First-principles data

Crystal  Space group  Theory  Remark  Result
Ag₂BiO₃  Pnn2, orthorhombic  r²SCAN  -  bulk over shear modulus 8.57; longitudinal sound speed 3.82 km/s; transverse sound speed 1.21 km/s; mean sound speed 1.38 km/s; Debye temperature 166 K; minimum lattice thermal conductivity 0.57 W/(m K)
CdZnTeSe  R3m, rhombohedral  r2SCAN+rVV10  -  hole mass (in the ab plane) 0.39 m_e; hole mass (along c) 2.6 m_e
NpNi₂Si₂  I4/mmm, tetragonal  r²SCAN  -  electrons per atom (filled shells, Si 3p) 2.9; band centre from the Fermi level (filled shells, Si 3p) -3.51 eV
AgBeCl₃  P2₁/c, monoclinic  r2SCAN+rVV10  -  field gradient Vzz (Ag) 8.47 ×10²¹ V/m²; field gradient's asymmetry (Ag) 0.95; field gradient Vzz (Be) -0.28 ×10²¹ V/m²; field gradient's asymmetry (Be) 0.90; quadrupole coupling size (Be) 0.363 MHz; highest NQR line (Be) 0.205 MHz
ScAlIrO6  P-31c  r²SCAN  -  nearest neighbours (Al–O) 1.89 Å; nearest neighbours (Ir–O) 1.92 Å; nearest neighbours (Sc–O) 2.13 Å
Sr₂Pd₃ZnGe₄  P4̄m2, tetragonal  r²SCAN  -  quadrupole coupling size (Zn) 1.63 MHz; highest NQR line (Zn) 0.488 MHz
strontium chromite  P2₁/m, monoclinic  r2SCAN+U shifted to the HSE06 gap  -  refractive index at 589 nm (at 57° from c) 2.45; refractive index at 589 nm (along b) 3.41; refractive index at 589 nm (at 28° from a) 3.56
Cu₂Au₄GaSb  R3̄m, rhombohedral  r²SCAN  -  nearest neighbours (Cu–Au) 2.68 Å; nearest neighbours (Au–Ga) 2.70 Å; nearest neighbours (Au–Sb) 2.90 Å
Ni₇Al  Fm3̄m, cubic  r²SCAN  -  log moment slope with log volume 1.04; hydrostatic bulk modulus 206 GPa
BiTeO₄  C2, monoclinic  r²SCAN  -  electrons per atom (filled shells, Bi 6s) 1.8; band centre from the valence band top (filled shells, Bi 6s) -7.86 eV; electrons per atom (filled shells, Bi 6p) 1.3; band centre from the valence band top (filled shells, Bi 6p) -3.77 eV; electrons per atom (filled shells, Te 5s) 1.1; band centre from the valence band top (filled shells, Te 5s) -8.97 eV
Rb₄MnF₆  R3̄c, rhombohedral  r2SCAN+U shifted to the HSE06 gap  -  refractive index at 589 nm (across c) 1.46; refractive index at 589 nm (along c) 1.47
Sr3Zn2Ge2  C2/m  r²SCAN  -  nearest neighbours (Zn–Ge) 2.57 Å; nearest neighbours (Sr–Zn) 3.17 Å
MgRuGe₄  I4/mcm, tetragonal  r²SCAN  metallic, and in good metals electrons carry most of the heat  bulk over shear modulus 1.24; longitudinal sound speed 5.33 km/s; transverse sound speed 3.32 km/s; mean sound speed 3.66 km/s; Debye temperature 425 K; minimum lattice thermal conductivity 1.0 W/(m K)
SrCo(CO₃)₂  P1̄, triclinic  r2SCAN+U  -  quadrupole coupling size (Co) 96.9 MHz; highest NQR line (Co) 20.8 MHz; field gradient Vzz (C) 2.99 ×10²¹ V/m²; field gradient's asymmetry (C) 0.01
La₆P₂TeS₃  C2/m, monoclinic  r2SCAN+rVV10  metallic, and in good metals electrons carry most of the heat  bulk over shear modulus 1.81; longitudinal sound speed 4.89 km/s; transverse sound speed 2.76 km/s; mean sound speed 3.07 km/s; Debye temperature 303 K; minimum lattice thermal conductivity 0.64 W/(m K)
Na2CaMgBi2  Pmc21  r2SCAN+rVV10  -  distance to the next valence band 0.10 eV